| crystal | space group | theory | result |
|---|---|---|---|
| C9H7CrNO3 | P-1 | r2SCAN+rVV10 | electron occupation of the 2p subshell per carbon atom 2.6; C 2p-band center vs. VBM (occupied states) -5.76 eV; electron occupation of the 2p subshell per oxygen atom 4.5; O 2p-band center vs. VBM (occupied states) -6.06 eV |
| K3UGe2O8 | P-3m1 | r2SCAN+U | electron occupation of the 3p subshell per potassium atom 6.0; K 3p-band center vs. VBM (occupied states) -12.05 eV; electron occupation of the 6d subshell per uranium atom 1.7; U 6d-band center vs. VBM (occupied states) -3.77 eV; electron occupation of the 5f subshell per uranium atom 2.5; U 5f-band center vs. VBM (occupied states) -1.59 eV |